DFT results

At the r2SCAN level, a Zn atom (bonded to 4 O at 1.93 to 2.32 Å) in Ga-Zn-O in the amorphous phase (Ga:Zn at. ratio 5:1) (pristine structure from quench run 1) (remark: such values missed their lab check; a learned potential made the glass) shows a C_Q (e²qQ/h) of ⁶⁷Zn of 28.8 MHz and a η (EFG) of 0.27.

According to LAK on r2SCAN geometries, a Zn atom (bonded to 4 O; to 3 O without the defect; 3.22 Å from the defect) at an O vacancy (charge 0; the missing O was bonded to 2 In and 1 Ga; nearest metals Ga at 1.1 Å, In at 2.0 Å, In at 3.0 Å, Zn at 3.2 Å and In at 3.6 Å) in InGaZnO$_4$ (amorphous, quench rate = 270 K/ps) (remark: such values missed their lab check; a learned potential made the glass; includes a lasting rearrangement of the glass) has a C_Q (e²qQ/h) of ⁶⁷Zn of 12.3 MHz.

At the HSE06 on r2SCAN geometries level, a Zn atom (bonded to 4 O; 3.05 Å from the defect) at interstitial H (charge -1; as H on metal; nearest metals Zn at 1.7 Å, Zn at 1.8 Å, Zn at 2.7 Å, Zn at 3.1 Å and Zn at 3.2 Å) in amorphous multicomponent oxide with In, Ga and Zn cations in a mole ratio of 5:1:6 (remark: such values missed their lab check; a learned potential made the glass; usually not the lowest form at this charge) shows a C_Q (e²qQ/h) of ⁶⁷Zn of -22.6 MHz.

According to HSE06 on r2SCAN geometries, a Zn atom (bonded to 4 O; 2.57 Å from the defect) at interstitial H (charge -1; as a hydroxyl; nearest metals Zn at 2.5 Å, Ga at 2.6 Å, Zn at 2.6 Å, Zn at 2.6 Å and Zn at 2.6 Å) in Ga-Zn-O in the amorphous phase (Ga:Zn at. ratio 1:1) (remark: such values missed their lab check; a learned potential made the glass; it may ionize in a larger cell; metals trap two of the electrons, and in HSE06 such forms are almost never as stable as charge +1; includes a lasting rearrangement of the glass) has a C_Q (e²qQ/h) of ⁶⁷Zn of -40.1 MHz.

According to HSE06 on r2SCAN geometries, a Zn atom (bonded to 4 O at 1.89 to 2.22 Å) in amorphous multicomponent oxide with In, Ga and Zn cations in a mole ratio of 2:2:1 (pristine structure from quench run 2) (remark: such values missed their lab check; a learned potential made the glass) has a C_Q (e²qQ/h) of ⁶⁷Zn of 23.9 MHz.

At the LAK on r2SCAN geometries level, a Zn atom (bonded to 4 O; 3.87 Å from the defect) (the higher in coupling of 2 such) at an O vacancy holding two H (charge 0; as two H on metals; the missing O was bonded to 1 Ga and 2 Zn; nearest metals Zn at 1.8 Å, Zn at 1.9 Å, Ga at 2.4 Å, Zn at 3.3 Å and Ga at 3.3 Å) in amorphous multicomponent oxide with In, Ga and Zn cations in a mole ratio of 1:1:4 (remark: such values missed their lab check; a learned potential made the glass) shows a C_Q (e²qQ/h) of ⁶⁷Zn of 23.0 MHz.

At the LAK on r2SCAN geometries level, a Zn atom (bonded to 4 O at 1.93 to 2.03 Å) in Ga-Zn-O in the amorphous phase (Ga:Zn at. ratio 1:2) (pristine structure from quench run 1) (remark: such values missed their lab check; a learned potential made the glass) shows a C_Q (e²qQ/h) of ⁶⁷Zn of -15.2 MHz.

According to HSE06 on r2SCAN geometries, a Zn atom (bonded to 5 O; 3.70 Å from the defect) at an O vacancy holding one H (charge -1; as H on metal; the missing O was bonded to 1 In and 3 Zn; nearest metals Zn at 1.5 Å, Zn at 1.7 Å, Zn at 1.8 Å, Zn at 2.6 Å and Zn at 2.9 Å) in amorphous In-Zn oxide (In:Zn = 1:3) (remark: such values missed their lab check; a learned potential made the glass; metals trap two of the electrons, and in HSE06 such forms are almost never as stable as charge +1) has a C_Q (e²qQ/h) of ⁶⁷Zn of 18.2 MHz.

At the r2SCAN level, a Zn atom (bonded to 4 O; 3.28 Å from the defect) at interstitial H (charge -1; as H on metal; nearest metals In at 1.8 Å, In at 2.0 Å, Ga at 2.8 Å, Zn at 3.3 Å and Zn at 3.4 Å) in amorphous multicomponent oxide with In, Ga and Zn cations in a mole ratio of 4:2:3 (remark: such values missed their lab check; a learned potential made the glass; usually not the lowest form at this charge; includes a lasting rearrangement of the glass) shows a C_Q (e²qQ/h) of ⁶⁷Zn of 27.2 MHz and a η (EFG) of 0.64.

According to HSE06 on r2SCAN geometries, a Zn atom (bonded to 4 O at 1.90 to 2.12 Å) in amorphous multicomponent oxide with In, Ga and Zn cations in a mole ratio of 2:1:2 (pristine structure from quench run 4) (remark: such values missed their lab check; a learned potential made the glass) has a C_Q (e²qQ/h) of ⁶⁷Zn of 22.5 MHz.

At the r2SCAN with semicore states level, a Zn atom (bonded to 5 O at 1.96 to 2.21 Å) in amorphous multicomponent oxide with In, Ga and Zn cations in a mole ratio of 3:1:2 (pristine structure from quench run 6) (remark: such values missed their lab check; a learned potential made the glass) shows a C_Q (e²qQ/h) of ⁶⁷Zn of -19.3 MHz.

According to HSE06 on r2SCAN geometries, a Zn atom (bonded to 4 O at 1.91 to 2.05 Å) (the lower in coupling of 2 such) in amorphous multicomponent oxide with In, Ga and Zn cations in a mole ratio of 1:3:6 (pristine structure from quench run 4) (remark: such values missed their lab check; a learned potential made the glass) has a C_Q (e²qQ/h) of ⁶⁷Zn of 13.2 MHz.

At the LAK on r2SCAN geometries level, a Zn atom (bonded to 4 O; 2.41 Å from the defect) at an O vacancy (charge +2; the missing O was bonded to 2 In and 2 Zn; nearest metals In at 2.0 Å, Zn at 2.4 Å, In at 2.5 Å, Zn at 3.2 Å and Zn at 3.3 Å) in amorphous In-Ga-Zn oxide (In:Ga:Zn = 1:1:2) (remark: such values missed their lab check; a learned potential made the glass; includes a lasting rearrangement of the glass) shows a C_Q (e²qQ/h) of ⁶⁷Zn of -26.7 MHz.

According to LAK on r2SCAN geometries, a Zn atom (bonded to 4 O; 3.52 Å from the defect) at interstitial H (charge -1; as H on metal; nearest metals Zn at 1.9 Å, In at 1.9 Å, Ga at 2.6 Å, In at 2.8 Å and Zn at 2.8 Å) in amorphous In-Ga-Zn oxide (In:Ga:Zn = 1:3:2) (remark: such values missed their lab check; a learned potential made the glass; usually not the lowest form at this charge; includes a lasting rearrangement of the glass) has a C_Q (e²qQ/h) of ⁶⁷Zn of 17.9 MHz.

According to r2SCAN, a Zn atom (bonded to 4 O; to 5 O without the defect; 3.13 Å from the defect) at interstitial H (charge -1; as H on metal; nearest metals Ga at 1.6 Å, Ga at 2.0 Å, Zn at 2.6 Å, Zn at 3.1 Å and In at 3.3 Å) in amorphous multicomponent oxide with In, Ga and Zn cations in a mole ratio of 2:1:3 (remark: such values missed their lab check; a learned potential made the glass; usually not the lowest form at this charge) has a C_Q (e²qQ/h) of ⁶⁷Zn of 47.5 MHz and a η (EFG) of 0.43.

At the HSE06 on r2SCAN geometries level, a Zn atom (bonded to 4 O and 1 H; to 4 O without the defect; 1.94 Å from the defect) at interstitial H (charge -1; as H on metal; nearest metals Zn at 1.7 Å, Zn at 1.8 Å, Zn at 1.9 Å, In at 3.3 Å and In at 3.3 Å) in amorphous multicomponent oxide with In, Ga and Zn cations in a mole ratio of 5:1:3 (remark: such values missed their lab check; a learned potential made the glass; usually not the lowest form at this charge) shows a C_Q (e²qQ/h) of ⁶⁷Zn of 12.7 MHz.

According to r2SCAN with semicore states, a Zn atom (bonded to 4 O at 1.88 to 2.07 Å) in Ga-Zn-O in the amorphous phase (Ga:Zn at. ratio 2:1) (pristine structure from quench run 1) (remark: such values missed their lab check; a learned potential made the glass) has a C_Q (e²qQ/h) of ⁶⁷Zn of -29.1 MHz.

According to HSE06 on r2SCAN geometries, a Zn atom (bonded to 4 O; 3.19 Å from the defect) at interstitial H (charge -1; as H on metal; nearest metals Zn at 1.8 Å, In at 2.0 Å, In at 2.1 Å, Zn at 3.2 Å and In at 3.3 Å) in amorphous In-Ga-Zn oxide (In:Ga:Zn = 10:1:1) (remark: such values missed their lab check; a learned potential made the glass; usually not the lowest form at this charge) has a C_Q (e²qQ/h) of ⁶⁷Zn of -6.7 MHz.

At the r2SCAN level, a Zn atom (bonded to 5 O; 3.14 Å from the defect) at an O vacancy holding two H (charge +2; as one H on metal and a hydroxyl; the missing O was bonded to 2 In and 2 Zn; nearest metals In at 2.0 Å, Zn at 2.2 Å, In at 2.4 Å, Zn at 2.7 Å and Zn at 3.1 Å) in amorphous multicomponent oxide with In, Ga and Zn cations in a mole ratio of 3:1:1 (remark: such values missed their lab check; a learned potential made the glass) shows a C_Q (e²qQ/h) of ⁶⁷Zn of -26.4 MHz and a η (EFG) of 0.31.

According to r2SCAN with semicore states, a Zn atom (bonded to 4 O at 1.97 to 2.02 Å) in amorphous multicomponent oxide with In, Ga and Zn cations in a mole ratio of 4:1:1 (pristine structure from quench run 1) (remark: such values missed their lab check; a learned potential made the glass) has a C_Q (e²qQ/h) of ⁶⁷Zn of -11.9 MHz.

At the LAK on r2SCAN geometries level, a Zn atom (neighbours O at 1.95, 1.99 and 2.18 Å; H at 1.55 Å; nearest metal Zn at 2.73 Å; 1.55 Å from the defect) at interstitial H (charge -1; as H on metal; nearest metals Zn at 1.5 Å, In at 2.2 Å, Zn at 2.5 Å, In at 2.6 Å and Zn at 2.8 Å) in In-Zn-O in the amorphous phase (In:Zn at. ratio 1:2) (remark: such values missed their lab check; a learned potential made the glass; usually not the lowest form at this charge; includes a lasting rearrangement of the glass) shows a C_Q (e²qQ/h) of ⁶⁷Zn of 29.1 MHz and a η (EFG) of 0.64.

According to HSE06 on r2SCAN geometries, a Zn atom (bonded to 4 O at 1.95 to 2.04 Å) (the higher in coupling of 2 such) in In-Zn-O in the amorphous phase (In:Zn at. ratio 1:1) (pristine structure from quench run 1) (remark: such values missed their lab check; a learned potential made the glass) has a C_Q (e²qQ/h) of ⁶⁷Zn of 25.9 MHz.